Computed values

In₅CoSr (P4/mmm, no. 123)
functional: DFT (r2SCAN)
mean Bader basin volume (Sr): 18.3 Å³
mean Bader basin volume (Co): 16.7 Å³
mean Bader basin volume (In): 26.4 Å³